Calculated properties

formula & symmetry & case & functional & remark & result \\
\hline
InGaZnO$_4$ & P2/m, no. 10 & vacant In site adjacent to Al at the Zn position, ordered cation sublattice, most stable configuration taken separately for each charge state & HSE06 & the supercell may bias an open shell's anisotropy; not checked against measurements & linear strain dependence of the formation energy under in-plane biaxial tension on (001), defect charge -1, Fermi level pinned at the valence band edge 79 meV/%; slope of defect formation energy vs. tensile strain, uniaxial stress along [100], charge -1, Fermi level at the valence band edge 52 meV/% \\
monoclinic Ga$_2$O$_3$ & - & Os at the Ga position, minimum-energy configuration at every charge state & HSE06 & the supercell may bias an open shell's anisotropy; not checked against measurements & linear strain dependence of the formation energy under in-plane biaxial tension on (001), defect charge +1, Fermi level pinned at the valence band edge -64 meV/%; slope of defect formation energy vs. tensile strain, uniaxial stress along [100], charge +1, Fermi level at the valence band edge 6 meV/% \\